Calculated properties

Calculations on the band of the bend of OH bonded to Si (mixed with the Si-O stretch of OH bonded to Si; motion of the slab's own bonds; 2 modes per cell) at the reacting site before the step O-H* + HfCl4 → O-HfCl3* + HCl on hydroxylated α-cristobalite SiO2(101) (single silanols, 4.9 OH/nm²) (1.6 nm² surface cell) with PBEsol (remark: not checked against measurements) yield an infrared band strength per cell for out-of-plane polarisation of 23 km/mol.